Computed values

Task: estimate the rev-vdW-DF2//r2SCAN+rVV10 result for the etch step *Ru + *I → RuI(g) (the Ru is an adatom, and takes I from the terrace) on Ru(0001) with 1.0 I per nm² on its terrace (1.01 nm² cell) (remark: not checked against measurements; its electronic state is in doubt; the products lie above the transition state; the saddle covers only part of the step).
Answer: forward activation energy 0.17 eV

Q: What does RPBE on r2SCAN geometries give for Si replacing Ni in Ni2Al3 (space group P-3m1) (chemical-potential range limited by precipitation of the pure elements or by vacancies forming spontaneously, without other compounds as competing phases) (remark: not checked against measurements)?
A: The heat of solution of bulk silicon at the Ni-rich limit is 1.69 eV and the heat of solution of bulk silicon at the Al-rich limit is 0.20 eV.

Q: What does transition-state theory on r2SCAN+rVV10 give for the reaction O-H* + ZnEt2 → O-ZnEt* + C2H6 (first ligand exchange) on hydroxylated monoclinic ZrO2(-111), with 4.5 bridging OH per nm² (in-plane supercell area of 1.33 nm²) (remark: this method missed its lab check on barriers; a higher saddle may lie on the way; a lower path may exist)?
A: The log10(k/s⁻¹) from the adsorbed state at 100 °C is -2.0, the log10(k/s⁻¹) from the adsorbed state at 200 °C is 1.0, the log10(k/s⁻¹) from the adsorbed state at 300 °C is 3.0 and the log10(k/s⁻¹) from the adsorbed state at 400 °C is 4.4.

Q: What does collision-limit rate theory on ωB97M-V//ωB97X-D3(BJ) give for the gas-phase conversion of InF3 to In(CH3CH2O)F2 via protonolysis by CH3CH2OH with release of HF (remark: this method missed its lab check on rates; no saddle was found, and the real rate may be far lower; the pair may be trapped as a complex)?
A: The log10 of an upper limit on the reaction probability per collision at 100 °C in the high-pressure limit is -3.0, the log10 of an upper limit on the reaction probability per collision at 200 °C in the high-pressure limit is -2.6, the log10 of an upper limit on the reaction probability per collision at 300 °C in the high-pressure limit is -2.3 and the log10 of an upper limit on the reaction probability per collision at 400 °C in the high-pressure limit is -2.1.

Task: estimate the r2SCAN+rVV10//rev-vdW-DF2 result for SiH3CH3 on the Si-terminated (10-12) surface of NbSi2 precovered with 9.1 Cl/nm² (in-plane cell area 1.53 nm²) (remark: the same calculation in rev-vdW-DF2 missed its lab check on clean surfaces; the surface itself rearranges; an adsorbed state may be short-lived; the layer has a lower arrangement that the search missed; the search may have missed a lower arrangement of the layer; may include a further rebuilding of the surface).
Answer: E_ad (negative = bound) -0.32 eV

Q: What does DFT (r2SCAN) give for copper on the gallium site near the interface of a-HfO2 on a-InGaZnO4 (3.1 Å from interface 1 on the amorphous InGaZnO4 side) (remark: one site in one model)?
A: The thermodynamic transition level ε(0/-1) relative to the valence band maximum of amorphous InGaZnO4 is 1.09 eV.

Task: estimate the r2SCAN+rVV10 result for an MFM capacitor at 0 V (ferroelectric: Pca21 Hf0.5Zr0.5O2 (111), both electrodes: Ir (111)) (6 cation planes thick, ordered alloy, fcc Ir strained to fit the film, abrupt single-domain model, polarization counted from cubic fluorite, with 1/2 O removed and 1/2 N added for each outermost cation at its top interface) (remark: not checked against measurements; such voltages were far off in lab checks, mostly with the wrong sign).
Answer: built-in potential V_bi (n-type Schottky barrier at the top electrode minus that at the bottom, at D = 0) -0.33 V

Q: What does r2SCAN+rVV10 give for polar orthorhombic (Pca21) Hf0.5Zr0.5O2 with Sn on 6.25% of the cation sites ((111) film at +2% biaxial strain, one quasi-random Hf15Zr15Sn2O64 cell)?
A: The average Z*_Born(Sn) is 4.50 e, the average Z*_Born(Hf) is 5.24 e, the average Z*_Born(Zr) is 5.31 e and the average Z*_Born(O) is -2.61 e.

Task: estimate the r2SCAN+rVV10 result for a single Co adatom on Cu(100) with a quarter monolayer of C (remark: this method missed its lab check on metal adatoms; the added element's arrangement is assumed).
Answer: energy change on adsorbing an isolated atom on the surface (negative if bound) -3.358 eV

Task: estimate the hybrid DFT (HSE06) result for Zn on Y's site in cubic Y2O3 (space group Ia-3) (charge -2, spin 1/2, on the Y site with 6 O at a mean 2.28 Å, about C1 symmetry, nucleus: Y with 6 O at 2.25 to 2.35 Å, 3.17 Å from the atom with the most spin) (remark: this charge is never the stable one; the isotropic part lacks core polarization).
Answer: smallest-magnitude principal component of A(⁸⁹Y) -18.5 MHz, intermediate-magnitude principal value of the ⁸⁹Y hyperfine tensor -19.0 MHz and yttrium-89 principal hyperfine coupling of greatest magnitude -25.6 MHz

Task: estimate the r2SCAN with a full core hole result for an O atom (neighbours Zn at 2.06 Å (which has 4 O), In at 2.17 Å (5 O), In at 2.18 Å (6 O), In at 2.18 Å (5 O); 3.25 Å from the defect) at an O vacancy (charge 0; the missing O was bonded to 3 In and 1 Zn; nearest metals In at 1.6 Å, Zn at 1.8 Å, In at 2.0 Å, In at 2.9 Å and In at 3.7 Å) in amorphous In-Zn oxide (In:Zn = 2:1) (1 eV broadening, energy scale calibrated to ZnO's measured peak) (remark: not checked against measurements; a learned potential made the glass; includes a lasting rearrangement of the glass).
Answer: absolute height of the 1st of 2 peaks in the oxygen K-edge absorption spectrum 0.77 Mb and O K-edge XANES peak height (absolute cross section, 2nd of 2 peaks) 1.01 Mb

Q: What does HISS + transition-state theory with r2SCAN prefactors give for interstitial H in amorphous In-Ga-Zn oxide (In:Ga:Zn = 2:2:1) (168-atom sample no. 8) (remark: a learned potential made the glass; the activation energy is too high, to judge by measurements)?
A: The effective activation energy of defect diffusion, charge state +1, 100 to 400 °C is 1.03 eV and the log10 D_0 (cm²/s), q = +1, 100–400 °C is -1.7.